Computed values

1. Zn at the coincidence interface of Rh(111) with Ti-terminated TiN(111), one solute atom per 1.00 nm², matched at 16:13 surface cells, rotated by 13.9°, TiN strained by -0.4% and -0.4%: r²SCAN (remark: this method missed its lab check; an idealized interface, with no sites tried inside the TiN; the conductor would break within itself first) Δ(2γ_int) per solute atom in the Rice-Wang model, solute on the Rh fracture surface (negative = embrittling) -0.45 eV, Δ(2γ_int), solute on the Rh fracture surface -0.07 J/m^2
2. Si substituting for Ni at the coincidence interface of NiAl(110) with Ru(0001), one solute atom per 0.93 nm², matched at 8:15 surface cells, rotated by 30°, Ru strained by -0.2% and -2.2%: r²SCAN (remark: this method missed its lab check; an idealized interface, with no sites tried inside the Ru; the conductor would break within itself first) Δ(2γ_int) per solute atom in the Rice-Wang model, solute on the Ru fracture surface (negative = embrittling) 0.07 eV, Δ(2γ_int), solute on the Ru fracture surface 0.01 J/m^2